r²SCAN with spin–orbit coupling predicts that C8H6N2S6 [P21/c] has a magnitude of the valence-band spin splitting of 0.00 meV, a spin-splitting parameter α of the valence band of 0.00 eV Å, a spin splitting Δ_CB of 0.00 meV and a conduction-band spin-splitting coefficient α of 0.00 eV Å.
r²SCAN with spin–orbit coupling gives AuTeI [P21/c] a magnitude of the valence-band spin splitting of 0.00 meV, a spin-splitting parameter α of the valence band of 0.00 eV Å, a spin splitting Δ_CB of 0.00 meV and a conduction-band spin-splitting coefficient α of 0.00 eV Å.
r²SCAN with spin–orbit coupling predicts that KMgZnBr5 [C2/c] has a magnitude of the valence-band spin splitting of 0.00 meV, a spin-splitting parameter α of the valence band of 0.00 eV Å, a spin splitting Δ_CB of 0.00 meV and a conduction-band spin-splitting coefficient α of 0.00 eV Å.
r²SCAN with spin–orbit coupling gives Cs2KTlF6 [Fm-3m] a magnitude of the valence-band spin splitting of 0.00 meV, a spin-splitting parameter α of the valence band of 0.00 eV Å, a spin splitting Δ_CB of 0.00 meV and a conduction-band spin-splitting coefficient α of 0.00 eV Å.
r²SCAN with spin–orbit coupling gives Sc3SBr7 [P3m1] a magnitude of the valence-band spin splitting of 9 meV, a spin-splitting parameter α of the valence band of 0.14 eV Å and a spin splitting Δ_CB of 0.00 meV.
r²SCAN with spin–orbit coupling predicts that CsZn4(BO3)(PO4)2 [P21/m] has a magnitude of the valence-band spin splitting of 0.00 meV, a spin-splitting parameter α of the valence band of 0.00 eV Å, a spin splitting Δ_CB of 0.00 meV and a conduction-band spin-splitting coefficient α of 0.00 eV Å.
r²SCAN with spin–orbit coupling predicts that aluminum monoxycarbide (Al2CO) [P-4m2] has a magnitude of the valence-band spin splitting of 0.00 meV and a spin splitting Δ_CB of 0.00 meV.
r²SCAN with spin–orbit coupling predicts that C22H16Ag4N14O12 [P-1] has a magnitude of the valence-band spin splitting of 0.00 meV, a spin-splitting parameter α of the valence band of 0.00 eV Å, a spin splitting Δ_CB of 0.00 meV and a conduction-band spin-splitting coefficient α of 0.00 eV Å.
r²SCAN with spin–orbit coupling gives C4H7N7O4 [P-1] a magnitude of the valence-band spin splitting of 0.00 meV, a spin-splitting parameter α of the valence band of 0.00 eV Å, a spin splitting Δ_CB of 0.00 meV and a conduction-band spin-splitting coefficient α of 0.00 eV Å.
r²SCAN with spin–orbit coupling predicts that TlPd2S3 [R-3m] has a magnitude of the valence-band spin splitting of 0.00 meV, a spin-splitting parameter α of the valence band of 0.00 eV Å, a spin splitting Δ_CB of 0.00 meV and a conduction-band spin-splitting coefficient α of 0.00 eV Å.
r²SCAN with spin–orbit coupling gives BiTeSe [C2/m] a magnitude of the valence-band spin splitting of 0.00 meV, a spin-splitting parameter α of the valence band of 0.00 eV Å, a spin splitting Δ_CB of 0.00 meV and a conduction-band spin-splitting coefficient α of 0.00 eV Å.
r²SCAN with spin–orbit coupling gives C8H10N4O5 [P-1] a magnitude of the valence-band spin splitting of 0.00 meV, a spin-splitting parameter α of the valence band of 0.00 eV Å, a spin splitting Δ_CB of 0.00 meV and a conduction-band spin-splitting coefficient α of 0.00 eV Å.
r²SCAN with spin–orbit coupling predicts that C15H12AgF3N4O3S [P-1] has a magnitude of the valence-band spin splitting of 0.00 meV, a spin-splitting parameter α of the valence band of 0.00 eV Å, a spin splitting Δ_CB of 0.00 meV and a conduction-band spin-splitting coefficient α of 0.00 eV Å.
r²SCAN with spin–orbit coupling predicts that C10H11NO3S [P-1] has a magnitude of the valence-band spin splitting of 0.00 meV, a spin-splitting parameter α of the valence band of 0.00 eV Å, a spin splitting Δ_CB of 0.00 meV and a conduction-band spin-splitting coefficient α of 0.00 eV Å.
r²SCAN with spin–orbit coupling predicts that magnesium orthoborate (Mg3(BO3)2) [R-3c] has a magnitude of the valence-band spin splitting of 0.00 meV, a spin-splitting parameter α of the valence band of 0.00 eV Å, a spin splitting Δ_CB of 0.00 meV and a conduction-band spin-splitting coefficient α of 0.00 eV Å.
r²SCAN with spin–orbit coupling gives Ag2CdGeCl6 [R3] a magnitude of the valence-band spin splitting of 0.00 meV, a spin-splitting parameter α of the valence band of 0.08 eV Å and a spin splitting Δ_CB of 0.00 meV.
r²SCAN with spin–orbit coupling gives γ-In2Se3 [P61] a magnitude of the valence-band spin splitting of 0.00 meV, a spin-splitting parameter α of the valence band of 0.15 eV Å, a spin splitting Δ_CB of 0.00 meV and a conduction-band spin-splitting coefficient α of 0.06 eV Å.
r²SCAN with spin–orbit coupling predicts that lithium cesium sulfate (CsLiSO4) [Pnma] has a magnitude of the valence-band spin splitting of 0.00 meV, a spin-splitting parameter α of the valence band of 0.00 eV Å, a spin splitting Δ_CB of 0.00 meV and a conduction-band spin-splitting coefficient α of 0.00 eV Å.
r²SCAN with spin–orbit coupling gives CaLaAgTe3 [P21/m] a magnitude of the valence-band spin splitting of 0.00 meV, a spin-splitting parameter α of the valence band of 0.00 eV Å, a spin splitting Δ_CB of 0.00 meV and a conduction-band spin-splitting coefficient α of 0.00 eV Å.
r²SCAN with spin–orbit coupling predicts that ordered Cs0.75Na0.25Pb [Cmcm] has a magnitude of the valence-band spin splitting of 0.00 meV, a spin-splitting parameter α of the valence band of 0.00 eV Å, a spin splitting Δ_CB of 0.00 meV and a conduction-band spin-splitting coefficient α of 0.00 eV Å.
r²SCAN with spin–orbit coupling gives LiMoO2(AsO4) [Pna21] a magnitude of the valence-band spin splitting of 0.00 meV and a spin splitting Δ_CB of 3 meV.
r²SCAN with spin–orbit coupling predicts that dicalcium plumbide (Ca2Pb) [Pnma] has a magnitude of the valence-band spin splitting of 0.00 meV, a spin-splitting parameter α of the valence band of 0.00 eV Å, a spin splitting Δ_CB of 0.00 meV and a conduction-band spin-splitting coefficient α of 0.00 eV Å.
r²SCAN with spin–orbit coupling gives C24H22N4O8S2 [P-1] a magnitude of the valence-band spin splitting of 0.00 meV, a spin-splitting parameter α of the valence band of 0.00 eV Å, a spin splitting Δ_CB of 0.00 meV and a conduction-band spin-splitting coefficient α of 0.00 eV Å.
r²SCAN with spin–orbit coupling gives C5H12BaCl2O11P2 [C2/m] a magnitude of the valence-band spin splitting of 0.00 meV, a spin-splitting parameter α of the valence band of 0.00 eV Å, a spin splitting Δ_CB of 0.00 meV and a conduction-band spin-splitting coefficient α of 0.00 eV Å.
r²SCAN with spin–orbit coupling predicts that K2LiBO3 [C2] has a magnitude of the valence-band spin splitting of 1 meV and a spin splitting Δ_CB of 0.00 meV.
r²SCAN with spin–orbit coupling predicts that KTlB2Cl8 [R-3] has a magnitude of the valence-band spin splitting of 0.00 meV, a spin-splitting parameter α of the valence band of 0.00 eV Å, a spin splitting Δ_CB of 0.00 meV and a conduction-band spin-splitting coefficient α of 0.00 eV Å.
r²SCAN with spin–orbit coupling gives dicalcium germanide (Ca2Ge) [Fm-3m] a magnitude of the valence-band spin splitting of 0.00 meV, a spin-splitting parameter α of the valence band of 0.00 eV Å, a spin splitting Δ_CB of 0.00 meV and a conduction-band spin-splitting coefficient α of 0.00 eV Å.
r²SCAN with spin–orbit coupling predicts that Ag2PdF6 [P42/mnm] has a magnitude of the valence-band spin splitting of 0.00 meV, a spin-splitting parameter α of the valence band of 0.00 eV Å, a spin splitting Δ_CB of 0.00 meV and a conduction-band spin-splitting coefficient α of 0.00 eV Å.
r²SCAN with spin–orbit coupling gives C17H10Br2F2N6 [P21/m] a magnitude of the valence-band spin splitting of 0.00 meV, a spin-splitting parameter α of the valence band of 0.00 eV Å, a spin splitting Δ_CB of 0.00 meV and a conduction-band spin-splitting coefficient α of 0.00 eV Å.
r²SCAN with spin–orbit coupling gives YMoN3 [Ama2] a magnitude of the valence-band spin splitting of 9 meV and a spin splitting Δ_CB of 0.00 meV.
r²SCAN with spin–orbit coupling predicts that NaCaBrCl2 [P21/m] has a magnitude of the valence-band spin splitting of 0.00 meV, a spin-splitting parameter α of the valence band of 0.00 eV Å, a spin splitting Δ_CB of 0.00 meV and a conduction-band spin-splitting coefficient α of 0.00 eV Å.
r²SCAN with spin–orbit coupling predicts that LiSr2CuP2 [P-6m2] has a magnitude of the valence-band spin splitting of 0.00 meV and a spin splitting Δ_CB of 4 meV.